According to r2SCAN meta-GGA, an H atom (neighbours In at 1.91 Å (which has 5 O), In at 1.91 Å (3 O); nearest O at 2.46 and 2.51 Å) at an O vacancy holding two H (charge 0; as two H on metals; the missing O was bonded to 4 In; nearest metals In at 2.1 Å, In at 2.2 Å, In at 2.4 Å, In at 2.9 Å and In at 3.9 Å) in amorphous In2O3 (remark: such values missed their lab check, which had only other elements; a learned potential made the glass) has a C_Q (e²qQ/h) of ²H of 0.040 MHz and an EFG asymmetry parameter η of 0.61.
At the DFT (PBEsol) level, the band of the symmetric C-H stretch of CH3 bonded to N (8 modes per cell) at the reacting site after the step Hf(NMe2)4 → Hf(NMe2)3* + NMe2* on pristine GaN(10-10) (1.0 nm² cell) (remark: not checked against measurements; the product may have lower forms) shows an IR intensity per cell with the field normal to the surface of 130 km/mol.